Simulation summary

compound  space group  system  method  remark  result
Ti2ON2  P1  -  HSE06 hybrid DFT  -  net spin moment 0.00 μ_B/atom
LaMgGaTe4  I222  -  r²SCAN+rVV10  -  bulk elastic modulus 39 GPa
Fe2Rh  Pmma  -  r2SCAN meta-GGA  -  mass density 9.23 g/cc; formation energy ΔEcp relative to the most competing phases -3 meV/atom; crystal binding energy relative to isolated atoms 5.12 eV per atom; N(EF) 0.22 per eV per atom
BaZrNbSe5  C2/m  -  r²SCAN+rVV10  the magnetic order is undecided  net spin moment 0.01 μ_B/atom
Ba2MoN3  Cmce  -  r2SCAN meta-GGA  -  mass density 5.80 g/cc; formation energy ΔEcp relative to the most competing phases 32 meV/atom; crystal binding energy relative to isolated atoms 5.01 eV per atom; N(EF) 0.37 per eV per atom
AlBrF4  P21/c  -  HSE06 hybrid DFT  -  computed bandgap energy 4.03 eV
LaMnF6  Pnma  -  r²SCAN+U  -  net spin moment 0.00 μ_B/atom
BeB2O4  P-1  -  HSE06 hybrid DFT  -  computed bandgap energy 9.45 eV
YScAl2O6  Pmc21  -  HSE06 hybrid DFT  -  computed bandgap energy 6.31 eV
PdScAlTe5  P-1  -  r²SCAN+rVV10  -  computed bandgap energy 0.00 eV
NaCaNi2Ti8N12  C2/m  -  r2SCAN meta-GGA  -  bulk elastic modulus 211 GPa
Bi2FeO6  P-3  double counting: following, bands: pbesol, kelvin: 600  PBEsol+DMFT at 600 K, paramagnetic  -  PM-phase electronic gap within DMFT 0.0 eV; largest dynamically screened local magnetic moment along a single axis in the paramagnetic phase (DMFT) 4.61 μB; maximum instantaneous local moment along a single axis (DMFT) 4.65 μB